hydroxylated α-cristobalite SiO2(101) (single silanols, 4.9 OH/nm²), band of the symmetric Hf-C stretch of CH bonded to two C and Hf (mixed with the skeletal bend at Hf bonded to five C and three O; one mode per cell) at the reacting site before the step O-Hf(C5H5)(OH)2* + H2O → O-Hf(OH)3* + CpH (earlier: HfCp(NMe2)3 binds at O-H and loses NMe2 as HNMe2, then H2O replaces the grafted group's NMe2 with OH, releasing HNMe2 (twice)), 1.6 nm² surface cell by DFT (PBEsol) -> avg. bond length (stretching bonds) 2.499 Å